Calculated properties

compound  symmetry  case  functional  work function φ [eV]
ZrNiSi(101) slab  Pnma  no spin  r2SCAN  3.41
La6(NH2)2As5(001) slab  C2/m  -  r2SCAN+D4  1.42
Mo2ZnSi2  P4/mbm  (210) surface  r2SCAN  4.48
CoP(100) slab  Pbca  no spin  r2SCAN  5.28
ThMn2B2C  I4/mmm  (114) surface  r2SCAN  3.48
Cr2Si(321) slab  I4/mcm  -  r2SCAN  4.12
PdSn2(100) slab  Fm-3m  -  PBEsol  4.48
ScTi8O6(0001) slab  P-3m1  -  r2SCAN  4.64
Ni23Ge6Se4(010) slab  C222  no spin  r2SCAN  4.51
FePd6(001) slab  C2/m  -  r2SCAN  4.67
Sc5SiSb4  Cmcm  (111) surface  r2SCAN  4.23
Ti3NiSi3(113) slab  C2/m  no spin  r2SCAN  4.64
TaPt2S4(001) slab  C2/m  -  r2SCAN+rVV10  4.74
Ca2Hf9P12(13-3) slab  C2/m  -  r2SCAN  4.02
CrSi2O7(201) slab  C2  no spin  r2SCAN  7.42
FeRuRhGe  F-43m  (110) surface  r2SCAN  4.71
Ni5Be4Si2(100) slab  Immm  no spin  LDA  5.18
Ta4CN3(10-10) slab  P6_3/mmc  -  r2SCAN  4.99
Mg2ZrRh2(001) slab  I4/mmm  -  r2SCAN  2.93
LiTaGa2(101) slab  P4/mmm  -  PBEsol  3.96
TbRu2P(110) slab  Pnma  -  r2SCAN  3.88
Mn3SnBi(0001) slab  R-3m  -  r2SCAN  4.26
MnP-type PdSi(012) slab  -  -  r2SCAN+rVV10  4.70
Sc4TaC4(010) slab  C2/m  -  r2SCAN  2.72